WY$_{6}$O$_{12}$ [#148], uniaxial strain ε = +2% along [0001]
functional: GGA-PBEsol
electron effective mass: 4.99 m_e